Simulation summary

PET-OMat-S (machine-learned potential) run on rhombohedral Ag3Au3Sn2 (space group R-3m) (remark: without LO-TO splitting) finished: maximum zone-center phonon frequency (no LO-TO splitting) = 115 1/cm
LDA run on trigonal GeSSe (space group P3m1) (remark: without LO-TO splitting) finished: maximum zone-center phonon frequency (no LO-TO splitting) = 369 1/cm
MACE-MPA-0 (machine-learned potential) run on 4H-gold (space group P63/mmc) (remark: without LO-TO splitting) finished: maximum zone-center phonon frequency (no LO-TO splitting) = 132 1/cm
PBE run on IrSn2 (space group Fm-3m), at 4 GPa (remark: without LO-TO splitting) finished: maximum zone-center phonon frequency (no LO-TO splitting) = 157 1/cm
PET-MAD-S 1.6 (machine-learned potential) run on SnHf2N4 (space group Imma) (remark: without LO-TO splitting) finished: maximum zone-center phonon frequency (no LO-TO splitting) = 822 1/cm
PET-MAD-S 1.6 (machine-learned potential) run on monoclinic W2HfSnTe8 (space group C2/m) (remark: without LO-TO splitting) finished: maximum zone-center phonon frequency (no LO-TO splitting) = 196 1/cm
PBE run on SrMgS2 (space group R-3m), -1% uniaxial strain along [11-20] (remark: without LO-TO splitting) finished: maximum zone-center phonon frequency (no LO-TO splitting) = 273 1/cm
SevenNet-l3i5 (machine-learned potential) run on orthorhombic GeZr2O6 (space group C222) (remark: without LO-TO splitting) finished: maximum zone-center phonon frequency (no LO-TO splitting) = 941 1/cm